Simulation summary

formula  case  method  remark  result
bare Ru(0001) versus 4H-SiC(0001), with one H on each top Si atom  initial uptake of bis(ethylcyclopentadienyl)ruthenium after the inhibitor (dimethylamino)trimethylsilane (100 Pa; a layer with a one-molecule gap in each cell wherever it stays), precursor partial pressure 10 Pa  transition-state theory on r2SCAN+rVV10 (no better than guessing on published processes)  this method missed its lab check on sticking probabilities; first steps on ideal surfaces, not a film's selectivity; this approach missed its lab check on selectivity; uptake on H-terminated SiC is rough; uptake on Ru(0001) may be too high  log10 of the uptake rate on Ru(0001) over that on H-terminated SiC (150 °C) 38.4; log10 of the uptake rate on Ru(0001) over that on H-terminated SiC (250 °C) 31.9; log10 of the uptake rate on Ru(0001) over that on H-terminated SiC (350 °C) 27.5
decomposition of surface-bound CCHO to surface-bound CCO and hydrogen adatom on Mo(321)  -  optB88-vdW//rev-vdW-DF2  the same calculation in rev-vdW-DF2 missed its lab check  activation energy from the adsorbed reactant 0.90 eV